First-principles data

a-InGaZnO4 obtained at a quenching rate of 270 K ps⁻¹, O atom (neighbours Zn at 1.94 Å (which has 4 O), Zn at 2.05 Å (4 O), In at 2.07 Å (5 O), Zn at 2.13 Å (4 O); 1.94 Å from the defect) at an O vacancy (charge +2; the missing O was bonded to 1 In, 1 Ga and 1 Zn; nearest metals Zn at 1.9 Å, In at 2.2 Å, Zn at 2.5 Å, Ga at 3.1 Å and Zn at 3.4 Å) by LAK ΔSCF on r2SCAN geometries (remark: not checked against measurements; a learned potential made the glass; includes a lasting rearrangement of the glass; without the cell's charged background, about 0.2 eV higher per unit of positive charge) => ΔE_B(O 1s) with respect to the pristine-film O average 0.15 eV
m-HfO2(001) on a-SiO2, O atom (bonded to 4 Hf at 2.08 to 2.42 Å; 2.1 Å from the defect's centre; 5.3 Å into the monoclinic HfO2 from the interface) at an O vacancy (charge +2; 5.9 Å into the monoclinic HfO2 from the interface) in a stack by HSE06 ΔSCF (remark: atoms' shifts narrowly missed their lab check; one small model of the interface) => O 1s core-level shift relative to the same atom in the defect-free structure 0.91 eV
amorphous indium gallium zinc oxide with an atomic ratio of In:Ga:Zn = 5:1:6, O atom (of a hydroxyl; neighbours Zn at 2.01 Å (which has 4 O), Zn at 2.08 Å (4 O), Zn at 2.14 Å (5 O); H at 0.974 Å; 0.97 Å from the defect) at interstitial H (charge +1; as a hydroxyl; nearest metals Zn at 2.5 Å, Zn at 2.5 Å, Zn at 2.5 Å, Zn at 2.6 Å and Zn at 2.8 Å) by LAK ΔSCF on r2SCAN geometries (remark: a learned potential made the glass; includes a lasting rearrangement of the glass; without the cell's charged background, about 0.2 eV higher per unit of positive charge) => ΔE_B(O 1s) with respect to the pristine-film O average 2.03 eV
bare Al(111) slab, O atom (in C5H7CuO2; bonded to C, and to Al of the surface) of the adsorbed product of the step Cu(acac)2 → Cu(acac)* + acac*, coverage 0.91 per nm² by r2SCAN ΔSCF on r2SCAN+rVV10 geometries (remark: not checked against measurements; the product may have lower forms) => work-function-corrected O 1s binding energy shift vs. O with 2 bonded H neighbours in H2O vapour (Φ of the adsorbate-free surface added) -3.80 eV, O 1s binding-energy shift excluding final-state relaxation, with the pre-adsorption surface work function added (reference: O bonded to 2 H in gas-phase H2O) 1.14 eV, final-state (FS) term of the O 1s CLS (ref. O bound to 2 H in H2O gas, adsorbate-free surface WF added) -4.94 eV
HfO2/SiO2 on s-Si0.75Ge0.25(001) (pseudomorphic to Si), O atom (bonded to 2 Si at 1.61 to 1.62 Å with an angle of 142°; 4.8 Å from the defect's centre; 1.1 Å into the amorphous SiO2 from the Si0.75Ge0.25/SiO2 interface at the channel's upper face) at a Si vacancy with added 3 H (charge +1; 2.9 Å into the Si0.75Ge0.25 from the Si0.75Ge0.25/SiO2 interface at the channel's upper face) in a stack by HSE06 ΔSCF (remark: atoms' shifts narrowly missed their lab check; one small model of the interface; the alloy is an ordered stand-in) => O 1s core-level shift relative to the same atom in the defect-free structure 0.11 eV
amorphous indium gallium zinc oxide with an atomic ratio of In:Ga:Zn = 2:1:2, O atom (of a hydroxyl; neighbours Ga at 1.99 Å (which has 4 O), In at 2.25 Å (5 O), In at 2.30 Å (6 O); H at 1.025 Å; 1.02 Å from the defect) at interstitial H (charge -1; as a hydroxyl; nearest metals In at 2.6 Å, In at 2.7 Å, Ga at 2.7 Å, In at 2.8 Å and In at 3.0 Å) by r2SCAN ΔSCF (remark: a learned potential made the glass; it may ionize in a larger cell; metals trap two of the electrons, and in HSE06 such forms are almost never as stable as charge +1; includes a lasting rearrangement of the glass; without the cell's charged background, about 0.2 eV higher per unit of positive charge) => ΔE_B(O 1s) with respect to the pristine-film O average 1.22 eV
nitrided SiO2 film on the polar 4H-SiC surfaces, O atom (bonded to 2 Si at 1.59 to 1.60 Å with an angle of 139°; 4.8 Å from the defect's centre; 3.5 Å into the amorphous SiO2 from the interface at the C face (000-1) of 4H-SiC) at an O vacancy (charge 0; 4.3 Å into the amorphous SiO2 from the interface at the C face (000-1) of 4H-SiC) in a stack by PBEsol ΔSCF on HSE06 geometries (remark: atoms' shifts narrowly missed their lab check; one small model of the interface) => O 1s core-level shift relative to the same atom in the defect-free structure 0.00 eV, O 1s initial-state shift referenced to the same atom without the defect 0.01 eV, screening part of the defect-induced O 1s core-level shift (same atom, with vs. without the defect) -0.01 eV
amorphous indium gallium zinc oxide with an atomic ratio of In:Ga:Zn = 1:1:4, O atom (neighbours Zn at 1.99 Å (which has 4 O), Zn at 2.07 Å (3 O), In at 2.11 Å (5 O), In at 2.22 Å (6 O); 3.22 Å from the defect) at an O vacancy (charge 0; the missing O was bonded to 4 Zn; nearest metals Zn at 1.6 Å, Zn at 1.7 Å, Zn at 1.8 Å, Zn at 1.8 Å and Ga at 3.5 Å) by LAK ΔSCF on r2SCAN geometries (remark: not checked against measurements; a learned potential made the glass) => ΔE_B(O 1s) with respect to the pristine-film O average 0.05 eV
amorphous SiO2 on amorphous InGaZnO4, O atom (bonded to 1 H at 1.03 Å and 2 Si at 1.72 to 1.74 Å; bonded to the added H; 3.4 Å into the amorphous SiO2 from the interface) at interstitial H (charge +1; 4.1 Å into the amorphous SiO2 from the interface) in a stack by r2SCAN ΔSCF on HSE06 geometries (remark: atoms' shifts narrowly missed their lab check; one small model of the interface; includes this model's interface dipole) => ΔBE(O 1s) vs. the interior mean of defect-free amorphous InGaZnO4 4.65 eV
O4 Si1 Zr1 (space group I4_1/amd), vacancy-H pair (V_Zr–H_i), charge -1, atom: O with 1 O at 1.49 Å, 1 Si at 1.71 Å and 1 Zr at 2.39 Å, 2.3 Å from the defect by HSE06 ΔSCF on r2SCAN geometries (remark: such values missed their lab check) => E_B(O 1s) − E_B(O 1s, perfect crystal) 2.32 eV
α-cristobalite SiO2(101) with 4.9 single silanols per nm², O atom (in C9H17N2O3Zr; bonded to H and O; donating an H bond to O) of the adsorbed product of the step O-Zr(C5H5)(NMe2)2* + O3 → O-Zr(C5H5)(NMe2)(NMeCH2-OOOH)* (earlier: ZrCp(NMe2)3 binds at O-H and loses NMe2 as HNMe2), coverage 0.61 per nm² by r2SCAN ΔSCF on r2SCAN+rVV10 geometries (remark: not checked against measurements; the product may have lower forms; less sure, as electrons probably drifted into a level that the hole pulls down) => BE(O 1s) − BE(O 1s, O bonded to O in O3 gas) -2.69 eV, O 1s final-state shift with respect to O bound to O in gas-phase O3 -1.47 eV
amorphous InZnO_x (In/Zn = 5/1), O atom (neighbours In at 2.11 Å (which has 5 O), In at 2.14 Å (5 O), In at 2.20 Å (5 O); 3.22 Å from the defect) at an O vacancy (charge +2; the missing O was bonded to 3 In; nearest metals In at 2.3 Å, In at 2.5 Å, In at 3.0 Å, In at 3.6 Å and In at 3.7 Å) by r2SCAN ΔSCF (remark: not checked against measurements; a learned potential made the glass; includes a lasting rearrangement of the glass; without the cell's charged background, about 0.2 eV higher per unit of positive charge) => ΔE_B(O 1s) with respect to the pristine-film O average -0.10 eV
a-HfO2/ML-WSe2, O atom (bonded to 3 Hf at 2.14 to 2.23 Å; 5.1 Å from the defect's centre; 2.8 Å into the amorphous HfO2 from the interface) at interstitial H (charge -1; 1.2 Å into the amorphous HfO2 from the interface) in a stack by r2SCAN ΔSCF on HSE06+D3(BJ) geometries (remark: atoms' shifts narrowly missed their lab check; one small model of the interface) => O 1s core-level shift relative to the same atom in the defect-free structure -0.23 eV
film of SiO2 on (001) Si0.5Ge0.5 fully strained to Si, O atom (bonded to 2 Si at 1.60 to 1.64 Å with an angle of 145°; 3.2 Å from the defect's centre; 0.8 Å into the amorphous SiO2 from the interface) at a Si dangling bond (backed by two Si and one Ge, a model of the Pb1 centre) (charge -1; 0.7 Å into the Si0.5Ge0.5 from the interface) in a stack by r2SCAN ΔSCF on HSE06 geometries (remark: atoms' shifts narrowly missed their lab check; one small model of the interface; the alloy is an ordered stand-in) => O 1s core-level shift relative to the same atom in the defect-free structure -0.70 eV
amorphous Al2O3 on amorphous InGa3Zn2O8, O atom (bonded to 1 O at 1.46 Å and 2 Al at 1.87 to 1.90 Å; bonded to the added O; 3.4 Å into the amorphous Al2O3 from the interface) at interstitial O (charge 0; 2.9 Å into the amorphous Al2O3 from the interface) in a stack by r2SCAN ΔSCF on HSE06 geometries (remark: atoms' shifts narrowly missed their lab check; one small model of the interface; includes a wider rearrangement of the stack; a final state kept from drawing electrons into an empty level) => O 1s core-level shift relative to the same atom in the defect-free structure 2.56 eV
amorphous InGaO_x (In/Ga = 3/1), O atom (neighbours Ga at 1.93 Å (which has 4 O), In at 2.14 Å (4 O), Ga at 2.22 Å (5 O), In at 2.24 Å (5 O)), defect-free, quenched sample 7 by LAK ΔSCF on r2SCAN geometries (remark: not checked against measurements; a learned potential made the glass) => ΔE_B(O 1s) with respect to the pristine-film O average 0.51 eV
film of Hf0.5Zr0.5O2 on SiO2-covered Si(001), O atom (bonded to 1 Zr at 2.07 Å and 2 Hf at 2.17 to 2.19 Å; 4.1 Å from the defect's centre; 4.3 Å into the amorphous Hf0.5Zr0.5O2 from the SiO2/Hf0.5Zr0.5O2 interface nearest the channel's upper face) at interstitial H (charge -1; 4.7 Å into the amorphous Hf0.5Zr0.5O2 from the SiO2/Hf0.5Zr0.5O2 interface nearest the channel's lower face) in a stack by PBEsol ΔSCF on HSE06 geometries (remark: atoms' shifts narrowly missed their lab check; one small model of the interface; without the defect, a final state kept from drawing electrons into an empty level) => O 1s core-level shift relative to the same atom in the defect-free structure -0.10 eV, O 1s initial-state shift referenced to the same atom without the defect -0.07 eV, screening part of the defect-induced O 1s core-level shift (same atom, with vs. without the defect) -0.03 eV
amorphous In-Ga-Zn oxide (In:Ga:Zn = 1:1:2), O atom (neighbours Ga at 1.87 Å (which has 3 O), Zn at 1.90 Å (4 O), In at 2.06 Å (6 O); 2.95 Å from the defect) at an O vacancy with one H 2.1 Å away (charge -1; as H on metal; the missing O was bonded to 1 Ga and 3 Zn; the metals nearest to the vacant site are Ga at 1.5 Å, Zn at 1.7 Å, Zn at 1.8 Å, Zn at 2.0 Å and Zn at 3.3 Å) by LAK ΔSCF on r2SCAN geometries (remark: not checked against measurements; a learned potential made the glass; it may ionize in a larger cell; metals trap two of the electrons, and in HSE06 such forms are almost never as stable as charge +1; without the cell's charged background, about 0.2 eV higher per unit of positive charge) => ΔE_B(O 1s) with respect to the pristine-film O average -0.76 eV
amorphous In-Ga-Zn oxide (In:Ga:Zn = 3:1:2), O atom (neighbours Ga at 1.89 Å (which has 4 O), In at 2.10 Å (5 O), In at 2.18 Å (6 O), In at 2.33 Å (5 O); 2.7 Å from the defect) at interstitial H (charge -1; as H on metal; nearest metals In at 1.9 Å, In at 2.0 Å, Zn at 2.3 Å, Zn at 2.8 Å and In at 3.2 Å) by HSE06 ΔSCF on r2SCAN geometries (remark: not checked against measurements; a learned potential made the glass; usually not the lowest form at this charge; without the cell's charged background, about 0.2 eV higher per unit of positive charge) => ΔE_B(O 1s) with respect to the pristine-film O average 0.22 eV
amorphous HfO2/amorphous Al2O3 heterostructure, O atom (bonded to 3 Hf at 2.04 to 2.36 Å; 4.7 Å from the defect's centre; 3.3 Å into the amorphous HfO2 from the other interface) at an O vacancy (charge 0; 4.1 Å into the amorphous HfO2 from the interface) in a stack by HSE06 ΔSCF (remark: atoms' shifts narrowly missed their lab check; one small model of the interface) => O 1s core-level shift relative to the same atom in the defect-free structure -0.06 eV
amorphous In-Zn oxide (In:Zn = 1:3), O atom (neighbours Zn at 2.01 Å (which has 4 O), Zn at 2.02 Å (4 O), In at 2.17 Å (5 O), In at 2.36 Å (5 O); 2.58 Å from the defect) at an O vacancy (charge +2; the missing O was bonded to 2 In and 2 Zn; nearest metals In at 2.4 Å, In at 2.5 Å, Zn at 2.5 Å, Zn at 2.9 Å and Zn at 2.9 Å) by LAK ΔSCF on r2SCAN geometries (remark: not checked against measurements; a learned potential made the glass; without the cell's charged background, about 0.2 eV higher per unit of positive charge) => ΔE_B(O 1s) with respect to the pristine-film O average 0.56 eV
amorphous Al2O3/amorphous InGaZn4O7 heterostructure, O atom (bonded to 2 Al at 1.79 to 1.81 Å and 1 Zn at 1.92 Å; bonded to the added Zn; 5.2 Å into the amorphous Al2O3 from the interface) at Zn on Al's site (charge -1; 5.2 Å into the amorphous Al2O3 from the interface) in a stack by PBEsol ΔSCF on HSE06 geometries (remark: atoms' shifts narrowly missed their lab check; one small model of the interface) => O 1s core-level shift relative to the same atom in the defect-free structure -1.04 eV, O 1s initial-state shift referenced to the same atom without the defect -0.86 eV, screening part of the defect-induced O 1s core-level shift (same atom, with vs. without the defect) -0.18 eV
β-Ga2O3, Al-Ge pair (Al_Ga–Ge_Ga), charge +1, on the Ga site with 6 O at 1.94 to 2.07 Å and the Ga site with 4 O at 1.84 to 1.87 Å, atom: O with 1 Ge at 1.77 Å, 1 Al at 1.96 Å and 1 Ga at 2.03 Å, 1.8 Å from the defect by HSE06 ΔSCF on r2SCAN geometries (remark: such values missed their lab check) => oxygen 1s core-electron binding energy minus its value at the same site in the defect-free lattice 1.10 eV, O 1s core-level binding energy shift relative to the average over O sites in the perfect crystal 0.87 eV
Al2O3 on (0001) GaN, O atom (bonded to 3 Al at 1.85 to 1.89 Å; 2.8 Å from the defect's centre; 3.5 Å into the amorphous Al2O3 from the interface at the N face (000-1) of GaN) at interstitial H (charge +1; 5.3 Å into the amorphous Al2O3 from the interface at the N face (000-1) of GaN) in a stack by r2SCAN ΔSCF on HSE06 geometries (remark: atoms' shifts narrowly missed their lab check; one small model of the interface; the glass has partly ordered; includes a wider rearrangement of the stack) => O 1s core-level shift relative to the same atom in the defect-free structure 0.37 eV